Calculated properties

PBE run on triclinic Ga3AlAs2Sb2 [P1], P1-ordered, unlike-pair fraction 42% finished: ΔE vs. Cm order = -16.01 meV atom⁻¹
GFN1-xTB (tight binding) run on W2Se3S [R3m] (remark: doubtful: it relaxed to a cell whose proportions differ from the given one's by over 8%) finished: ΔE vs. Cm order = -0.025 meV atom⁻¹
PBE run on monoclinic ordered Sc0.5In0.5N [C2/m] (remark: doubtful: it includes the strain energy of another functional's geometry) finished: ΔE vs. Cm order = -6.698 meV atom⁻¹
PBE+D4 run on In2SbAs [Cm], R3m order finished: ΔE vs. Cm order = 12.59 meV atom⁻¹